DFT results

Within r2SCAN meta-GGA, Cd4Pt [Im-3m, #229] is found to have a magnetization M of 0.00 μB per atom.
LiSi3As3 [P63/m, #176] was studied in r2SCAN+rVV10, where its magnetization M equals 0.00 μB per atom.
ordered Hf0.5Zr0.5I4 [P2/c, #13] was studied in r2SCAN meta-GGA, where its magnetization M equals 0.00 μB per atom.
GaB4As5 [I-4, #82] was studied in r2SCAN meta-GGA, where its theoretical energy band gap equals 1.37 eV.
Within HSE06 hybrid DFT, ordered Cd0.5Zn0.5S [Pmn21, #31] is found to have a theoretical energy band gap of 2.62 eV.
The (112) surface of CaAgPO4 [Cmcm] was studied in r2SCAN meta-GGA (remark: perhaps lowered by a distortion), where its surface energy equals 0.66 J/m2.
Within r2SCAN+rVV10, a (10-10) slab of wurtzite beryllium telluride (atoms: as cut, against: CdTe) is found to have a VBM depth below vacuum (semi-local functional) of 4.97 eV and an electron affinity χ from a semilocal functional of 2.45 eV.
Pd5CaTe2 [I4/mmm, #139] was studied in DFT (PBEsol), where its modulus of rigidity equals 29 GPa and its E-modulus equals 75 GPa.